| Compound | Symmetry | Case | Functional | Remark | Result |
|---|---|---|---|---|---|
| trigonal Hf4Ge2N3 | No. 164 | (10-12) facet | r2SCAN | - | E_vac − EF 4.0 eV |
| tetragonal BaAu2SnSe4 (barium gold tin selenide) | No. 89 | - | r2SCAN | another defect is cheaper | energy cost of the most favourable interchange of two atoms of different species 2.05 eV |